DFT results

When Fe2Co3Pt2 in C2/m is calculated with PET-OMat-S (machine-learned potential), the volume is 11.8 Å³ per atom. When Hf4TiN4 in I4/m is calculated with PBEsol, the bulk modulus is 240 GPa. When LaLuCu2O5 in Cm is calculated with HSE06, the theoretical band gap is 0.00 eV. We ran r2SCAN on the MoCr (110) surface in Pm-3m (6.3 Å thin film) and found that its surface energy is 3.26 J/m².